DFT results

[DFT-r2SCAN] Hf6O (R-3, No. 148): ⟨ε_2^inter⟩ (λ = 800–2500 nm) = 37.2, average C_abs/V of a small sphere in water (λ = 700–1350 nm) = 4.3 μm² per μm³, average C_abs/V of a small sphere in water (λ = 400–700 nm) = 12.5 μm² per μm³
[DFT-r2SCAN] Co3Ni (P63/mmc, No. 194): ⟨ε_2^inter⟩ (λ = 800–2500 nm) = 33.9, average C_abs/V of a small sphere in water (λ = 700–1350 nm) = 3.7 μm² per μm³, average C_abs/V of a small sphere in water (λ = 400–700 nm) = 10.1 μm² per μm³
[DFT-r2SCAN] η-TiNi3 (P63/mmc): ⟨ε_2^inter⟩ (λ = 800–2500 nm) = 35.8, average C_abs/V of a small sphere in water (λ = 700–1350 nm) = 2.0 μm² per μm³, average C_abs/V of a small sphere in water (λ = 400–700 nm) = 7.0 μm² per μm³
[r2SCAN+rVV10] Au4InSb3 (Cmmm, No. 65): ⟨ε_2^inter⟩ (λ = 800–2500 nm) = 50.9, average C_abs/V of a small sphere in water (λ = 700–1350 nm) = 1.69 μm² per μm³, average C_abs/V of a small sphere in water (λ = 400–700 nm) = 7.3 μm² per μm³
[DFT-r2SCAN] Fe4Al3Si (P4/mmm): ⟨ε_2^inter⟩ (λ = 800–2500 nm) = 37.2, average C_abs/V of a small sphere in water (λ = 700–1350 nm) = 6.7 μm² per μm³, average C_abs/V of a small sphere in water (λ = 400–700 nm) = 15.7 μm² per μm³
[DFT-r2SCAN] HgCd2 (I4/mmm, No. 139): ⟨ε_2^inter⟩ (λ = 800–2500 nm) = 34.8, average C_abs/V of a small sphere in water (λ = 700–1350 nm) = 2.6 μm² per μm³, average C_abs/V of a small sphere in water (λ = 400–700 nm) = 7.3 μm² per μm³
[DFT-r2SCAN] Ta2Ni9Cu (C2/m, No. 12): ⟨ε_2^inter⟩ (λ = 800–2500 nm) = 49.8, average C_abs/V of a small sphere in water (λ = 700–1350 nm) = 4.5 μm² per μm³, average C_abs/V of a small sphere in water (λ = 400–700 nm) = 12.9 μm² per μm³
[DFT-r2SCAN] Pt2MnSi (Pmmm, No. 47): ⟨ε_2^inter⟩ (λ = 800–2500 nm) = 39.3, average C_abs/V of a small sphere in water (λ = 700–1350 nm) = 4.1 μm² per μm³, average C_abs/V of a small sphere in water (λ = 400–700 nm) = 15.4 μm² per μm³